Calculated properties

Within PBEsol on HSE06 geometries, sulfur substituting for nitrogen next to carbon substituting for nitrogen in cubic BN (F-43m) (charge +1, spin 1/2, about Cs symmetry, nucleus: S with 4 B at 1.79 to 1.81 Å, part of the defect, 2.5 Å from the atom with the most spin) (remark: the isotropic part lacks core polarization) is found to have an isotropic component of the sulfur-33 hyperfine interaction of 20.7 MHz and an anisotropic ³³S hyperfine parameter b (A∥ = a + 2b) of 10.9 MHz. Sulfur substituting for nitrogen next to boron substituting for aluminum in AlN (charge 0, spin 1/2, about Cs symmetry, nucleus: S with 3 Al at 2.18 to 2.21 Å, part of the defect, 2.52 Å from the atom with the most spin) was studied in DD-PBE0 on HSE06 geometries (remark: this charge is never the stable one; the isotropic part lacks core polarization), where its isotropic component of the sulfur-33 hyperfine interaction equals 0.70 MHz and its anisotropic ³³S hyperfine parameter b (A∥ = a + 2b) equals 0.23 MHz. Within DFT-HSE06, S on As's site next to interstitial H in zinc-blende GaAs (F-43m) (charge +1, spin 1/2, about C3v symmetry, nucleus: S with 1 H at 1.60 Å and 3 Ga at 2.45 Å, part of the defect and with the most spin) (remark: this charge is never the stable one; the isotropic part lacks core polarization) is found to have an isotropic component of the sulfur-33 hyperfine interaction of 85.1 MHz and an anisotropic ³³S hyperfine parameter b (A∥ = a + 2b) of 32.8 MHz. Within r2SCAN on HSE06 geometries, sulfur substituting for nitrogen next to lithium substituting for gallium in GaN (charge +1, spin 1, about Cs symmetry, nucleus: S with 3 Ga at 2.26 to 2.29 Å and 1 Li at 2.29 Å, part of the defect, 3.13 Å from the atom with the most spin) (remark: the isotropic part lacks core polarization) is found to have an isotropic component of the sulfur-33 hyperfine interaction of 16.5 MHz and an anisotropic ³³S hyperfine parameter b (A∥ = a + 2b) of 3.05 MHz. Sulfur substituting for oxygen next to indium substituting for hafnium in monoclinic HfO2 (P2_1/c) (charge 0, spin 1/2, on the O site with 3 Hf at a mean 2.08 Å, about C1 symmetry, nucleus: S with 1 In at 2.36 Å, 2 O at 2.36 to 2.62 Å and 3 Hf at 2.46 to 2.84 Å, part of the defect and with the most spin) was studied in DFT-HSE06 (remark: this charge is never the stable one; the isotropic part lacks core polarization), where its isotropic component of the sulfur-33 hyperfine interaction equals 37.6 MHz and its anisotropic ³³S hyperfine parameter b (A∥ = a + 2b) equals 50.3 MHz. Mg on Ga's site next to S on O's site in β-Ga2O3 (C2/m) (charge 0, spin 1/2, on the O site with 3 Ga at a mean 1.91 Å and the Ga site with 6 O at a mean 2.00 Å, about C1 symmetry, nucleus: S with 2 Ga at 2.21 to 2.33 Å, 1 O at 2.49 Å and 1 Mg at 2.55 Å, part of the defect and with the most spin) was studied in r2SCAN on HSE06 geometries (remark: this charge is never the stable one; the isotropic part lacks core polarization), where its isotropic component of the sulfur-33 hyperfine interaction equals 80.7 MHz and its anisotropic ³³S hyperfine parameter b (A∥ = a + 2b) equals 58.9 MHz.